Crystal, System, Theory, Remark, Isotropic hyperfine parameter a of ¹⁸⁹Os [MHz]
rutile titania, "Os atom occupying a Ti lattice site (Os_Ti), charge +3, spin 1/2, about D2h symmetry, nucleus: Os with 6 O at 1.84 to 1.88 Å, part of the defect and with the most spin", DD-PBE0 on HSE06 geometries, "transition-metal guests' couplings missed their lab check; much of the isotropic part may be the PAW potential's error; the PAW potential made test molecules' isotropic parts too large; the orbital term is left out, and may be large; the isotropic part lacks core polarization", -296